First-principles data

VNiSi (110) surface (F-43m), 5.8 Å thick by PBE -> surface energy 1.96 J m⁻²
wurtzite boron phosphide (10-10) surface, 16.6 Å thick by SevenNet-0+D3(BJ) (machine-learned potential) -> surface energy 1.57 J m⁻²
alpha-PbO2-type germanium dioxide (100) surface (Pbcn), 4.3 Å thick by rigid-ion Morse (force field) -> surface energy 2.71 J m⁻²
Li2SbNbO6 (R-3), (11-20) surface, 10.4 Å film by PBE -> surface energy 1.08 J m⁻²
SrPd2Ge2 (100) surface (I4/mmm), 8.7 Å thick by LDA (remark: doubtful: it includes the strain energy of another functional's geometry) -> surface energy 1.12 J m⁻²
In (Im-3m), (001) surface, 5.7 Å film by PBE -> surface energy 0.42 J m⁻² [measured: In (I4/mmm): mean surface energy = 0.674 J/m² (high temperature, near melting point)]
ordered Sc0.6Al0.4N (100) surface (C2/m), 17.7 Å thick by PBEsol -> surface energy 3.45 J m⁻²
marcasite-type nickel diantimonide (001) surface, 7.8 Å thick by r²SCAN+rVV10 (remark: doubtful: it includes the strain energy of another functional's geometry) -> surface energy 1.12 J m⁻²
ThBiSe (001) surface (P4/nmm), 8.7 Å thick by PBEsol -> surface energy 0.71 J m⁻²
Zr2Rh (I4/mcm), (101) surface, 6.3 Å film by MACE-MPA-0 (machine-learned potential) -> surface energy 1.66 J m⁻²
indium bismuthide (11-20) surface (P63/mmc), 6.5 Å thick by LDA (remark: doubtful: it includes the strain energy of another functional's geometry) -> surface energy 0.54 J m⁻²
MgZn2O3 (P3m1), (11-20) surface, 4.9 Å film by r²SCAN+D3(BJ)-ATM -> surface energy 1.43 J m⁻²
AuCuSb (010) surface (Pmm2), 6.3 Å thick by PET-OMat-S (machine-learned potential) -> surface energy 0.63 J m⁻²
PtSeTe (P3m1), (11-20) surface, 5.9 Å film by LDA (remark: doubtful: it includes the strain energy of another functional's geometry) -> surface energy 1.00 J m⁻²
thortveitite-type magnesium pyroarsenate (110) surface, 10.2 Å thick by SevenNet-0 (machine-learned potential) (remark: doubtful: the cells may differ in a second way, such as a distortion that only some of them made, so their differences needn't come from the stated change) -> surface energy 0.48 J m⁻²
iron tetraboride (001) surface (Pnnm), 6.0 Å thick by SevenNet-l3i5 (machine-learned potential) -> surface energy 3.11 J m⁻²
ordered W0.75Mo0.25Si2 (010) surface (Cmmm), 11.8 Å thick by r2SCAN -> surface energy 2.63 J m⁻²
reidite (zirconium silicate) (I41/a), (001) surface plane, 10.5 Å thick by r²SCAN+rVV10 -> surface energy 1.39 J m⁻²
SrCo2As2 (101) surface (I4/mmm), 7.4 Å thick by r2SCAN (remark: doubtful: it includes the strain energy of another functional's geometry) -> surface energy 1.00 J m⁻²
AgO4I (110) surface (I-42m), 3.7 Å thick by PET-OMat-S+D3(BJ) (machine-learned potential) -> surface energy 0.29 J m⁻²
WC-type niobium nitride (11-20) surface, 7.3 Å thick by PW91 (remark: doubtful: it includes the strain energy of another functional's geometry) -> surface energy 3.02 J m⁻²
MgAl (10-10) surface (R-3m), 6.1 Å thick by PBEsol -> surface energy 0.86 J m⁻²
indium antimonide (110) surface, 4.7 Å thick by PBE -> surface energy 0.29 J m⁻²
AgCu (001) surface (P4/nmm), 21.5 Å thick by EAM (force field) -> surface energy 0.94 J m⁻²
ScInN2 (C2/m), (100) surface, 13.7 Å film by MACE-MPA-0 (machine-learned potential) -> surface energy 0.83 J m⁻²
CdIn4As4S (R3m), (11-20) surface, 8.7 Å film by PBE+D3(BJ) (remark: doubtful: it includes the strain energy of another functional's geometry) -> surface energy 0.59 J m⁻²
ordered Sn0.8Ge0.2Se0.2Te0.8 (11-20) surface (R3m), 6.5 Å thick by WC (remark: doubtful: it includes the strain energy of another functional's geometry) -> surface energy 0.46 J m⁻²
Ni3Cu3Al2 (R-3m), (11-20) surface, 10.2 Å film by MACE-MPA-0 (machine-learned potential) -> surface energy 1.69 J m⁻²
ordered In0.8Ga0.2As (11-20) surface (R3m), 6.4 Å thick by WC (remark: doubtful: it includes the strain energy of another functional's geometry) -> surface energy 0.59 J m⁻²
orthorhombic strontium stannate (001) surface (Pnma), 8.7 Å thick by CHGNet 0.3.0 (machine-learned potential) -> surface energy 0.89 J m⁻²
AgAuTe (100) surface (Cmcm), 8.8 Å thick by PBEsol+D3(BJ) (remark: doubtful: it includes the strain energy of another functional's geometry) -> surface energy 0.47 J m⁻²
zinc selenide (110) surface, 12.0 Å thick by PET-OMat-S+D3(BJ) (machine-learned potential) -> surface energy 0.55 J m⁻² [measured: surface energy = 0.6 J/m² ((110) face, fracture energy, fracture experiments)]